{"compound": "Mn₂Cl₂BrI", "space_group": "Cm", "system": "spins parallel", "method": "B3PW91", "net magnetic moment [μB per atom]": 1.67}
{"compound": "PtHf₃", "space_group": "Pm3̄n", "method": "TPSS", "formation energy [eV per atom]": -0.53}
{"compound": "Bi₂Pb₂NaRb", "space_group": "P3m1", "method": "GGA-PBEsol", "bulk modulus [GPa]": 20}
{"compound": "arsenic monoselenide", "space_group": "P6₃/mmc", "system": "at 4.5 GPa", "method": "rev-vdW-DF2", "remark": "doubtful", "density of states within about 0.2 eV of the Fermi level [states/eV per atom]": 0.576}
{"compound": "Ni₅Co₂Mn", "space_group": "Cmmm", "method": "GGA-PBEsol", "net magnetic moment [μB per atom]": 1.14}
{"compound": "CoAgPtNiAl4", "space_group": "Pmmm", "method": "vdW-DF-C09", "net magnetic moment [μB per atom]": 0.04}
{"compound": "Y₂STeH₂", "space_group": "P3̄m1", "method": "HSE06 hybrid DFT", "remark": "doubtful: it includes the strain energy of another functional's geometry", "formation energy [eV per atom]": -1.50}
{"compound": "BiTiSrNaO₆", "space_group": "F4̄3m", "method": "HSE06 hybrid DFT", "calculated band gap [eV]": 2.42}
{"compound": "AlGa₂Fe₆", "space_group": "C2/m", "method": "DFT-LDA", "density of states within about 0.2 eV of the Fermi level [states/eV per atom]": 0.662, "spin polarisation near the Fermi level [%]": -37.90, "largest spin moment on one atom [μB]": 2.337}
{"compound": "Ga₂In₂SSe₅", "space_group": "Cm", "method": "rev-vdW-DF2", "formation energy [eV per atom]": -0.48}
{"compound": "AlCuV", "space_group": "P4/nmm", "system": "-1% biaxial strain in the (100) plane", "method": "GGA-PBEsol", "volume [Å³ per atom]": 13.0}
{"compound": "Ga₂MgAg₂Y₂", "space_group": "P1", "system": "P1 order", "method": "HSE06 hybrid DFT", "calculated band gap [eV]": 0.00}
{"compound": "UNi5Al2", "space_group": "I4/mmm", "method": "r2SCAN-L", "net magnetic moment [μB per atom]": 0.19}
{"compound": "GaAl₂P₃", "space_group": "Immm", "method": "GGA-PBEsol", "formation energy [eV per atom]": -0.26}
{"compound": "Ni₂Mo₂W", "space_group": "I4mm", "system": "-0.8% uniaxial strain along [001]", "method": "GGA-PBEsol", "volume [Å³ per atom]": 13.4}
{"compound": "B2 PdAl", "space_group": "Pm-3m", "method": "MS-PBEl", "volume [Å³ per atom]": 14.2}